PBEsol predicts that a lanthanum lutetium oxide(11-20) slab in No. 194 (t_film = 7.6 Å) has an E_vac − E_CBM of 1.74 eV. HSE06 predicts that a (001)-oriented slab of Tl2ZrBr6 (slab thickness of about 12 Å, indexed in the ordered cell, Br atoms nearest the surface replaced with Cl) has an E_vac − E_CBM of 3.65 eV.